DFT results

Crystal & Case & Method & Remark & Result \\
\hline
amorphous Si-O-C network in which 9% of the atoms are C and none are H (model stoichiometry Si$_{42}$C$_{10}$O$_{64}$) & reaction Si-C + H2O → Si-OH + H-C of one molecule with one Si-C bond, at one 1.98 Å bond picked for a low product, with the attacked Si bonded to 3 O and 1 C, and the leaving C to 4 Si at angles of 108°, 108° and 120° to the bond, at the transition state & r2SCAN+rVV10 & the glass is a bond-switching model; the highest of 3 saddles; a higher saddle may lie on the way & Si(attacked)–C(leaving) distance 2.78 Å; r(Si_attacked–O_molecule) 1.77 Å; distance between the O of the molecule and the transferred H 1.02 Å; interatomic distance between the departing C and the migrating H 2.55 Å \\
H-containing amorphous SiOCN (11 at.% H, simulated as Si$_{40}$O$_{40}$N$_{18}$C$_{10}$H$_{14}$) & reaction Si-C + H2O → Si-OH + H-C of one molecule with one Si-C bond, at one 1.88 Å bond picked as typical, with the attacked Si bonded to 2 O, 1 N and 1 C, and the leaving C to 2 H and 2 Si at angles of 106°, 106° and 129° to the bond, with the molecule beside it, before it reacts & r2SCAN+rVV10 & the glass is a bond-switching model & Si(attacked)–C(leaving) distance 1.88 Å; r(Si_attacked–O_molecule) 5.12 Å; distance between the O of the molecule and the transferred H 0.97 Å; interatomic distance between the departing C and the migrating H 5.49 Å \\
Si$_{36}$N$_{22}$C$_{28}$H$_{54}$ model of a-SiCN:H at 39 at% H & reaction Si-C + NH3 → Si-NH2 + H-C of one molecule with one Si-C bond, unreacted molecule beside one 1.96 Å bond chosen for a low-energy saddle point, where the attacked Si has 1 N and 3 C neighbours and the leaving C has 1 H and 3 Si, its other bonds lying at 102°, 111° and 121° to this one & r2SCAN+rVV10 & the glass is a bond-switching model & Si(attacked)–C(leaving) distance 1.96 Å; r(Si_attacked–N_molecule) 4.56 Å; distance between the N of the molecule and the transferred H 1.02 Å; interatomic distance between the departing C and the migrating H 3.51 Å \\
organosilicate glass (SiCOH) with 25% of its bridges as Si-CH$_2$-Si (Si$_{32}$C$_{16}$O$_{48}$H$_{32}$ model) & reaction Si-C + H2 → Si-H + H-C of one molecule with one Si-C bond, pre-reactive complex, one typical scissile bond (1.87 Å), attack at Si bearing 1 O and 3 C, leaving-group C attached to 2 H and 2 Si at 109°, 110° and 116° to the scissile bond & r2SCAN+rVV10 & the glass is a bond-switching model & Si(attacked)–C(leaving) distance 1.87 Å; Si–H distance (attacked atom to the molecule's attacking atom) 5.67 Å; H–H separation between the attacking and transferring atoms of the molecule 0.74 Å; interatomic distance between the departing C and the migrating H 4.88 Å \\